Computed values

compound  system  method  remark  result
amorphous InGaZnO4 of low density (5.24 g/cm³)  H atom (neighbours Ga at 1.62 Å (which has 3 O), Zn at 1.81 Å (3 O); nearest O at 2.68 and 2.83 Å) at an O vacancy holding one H (charge 0; as H on metal; the missing O was bonded to 2 Ga and 1 Zn; nearest metals Zn at 1.8 Å, Ga at 2.0 Å, Ga at 2.8 Å, Ga at 3.7 Å and Ga at 4.0 Å)  HSE06 on r2SCAN geometries  a learned potential made the glass; this form is never the stable one in HSE06  s-projected atomic spin population (PAW sphere) 0.001 electrons
amorphous InGaZnO_x (In/Ga/Zn molar ratio 1/3/2)  Ga atom (neighbours O at 1.86, 1.88, 1.88 and 1.94 Å; nearest metal Ga at 3.04 Å; 3.99 Å from the defect) at an O vacancy with one H 3.6 Å away (charge 0; as H on metal; the missing O was bonded to 1 Ga and 3 Zn; the metals nearest to the vacant site are Zn at 1.4 Å, Ga at 1.8 Å, Ga at 3.2 Å, Zn at 3.4 Å and Ga at 3.6 Å)  LAK on r2SCAN geometries  a learned potential made the glass; this form is never the stable one in HSE06  s-projected atomic spin population (PAW sphere) 0.002 electrons; p contribution to the atom's net spin in its projector augmented-wave (PAW) sphere 0.002 electrons; d spin density integrated over the atom's PAW sphere 0.000 electrons